Calculated properties

Within r²SCAN molecular dynamics, the recoil ejection of HfS4 from the surface of reconstructed clean m-HfO2(001) surface, subsequently with S substituted for O at 8.5 nm⁻² (one trajectory at a recoil energy of 17.59 eV, collective outward-normal kick to HfS4 including bridging ligands, 2 Hf-O and 7 S-Hf surface bonds, Hf 1.38 Å below the highest atom, 1.06 nm² cell, 0 K, departing species defined as the kicked atoms and any ligands hanging on them, excluding any that split off) is found to have a force pulling the departing fragment back (at 173.79 fs) of 1.25 eV/Å, a force pulling the departing fragment back (at 194.79 fs) of 0.89 eV/Å, a force pulling the departing fragment back (at 242.64 fs) of 0.69 eV/Å and a force pulling the departing fragment back (at 296.81 fs) of 0.24 eV/Å.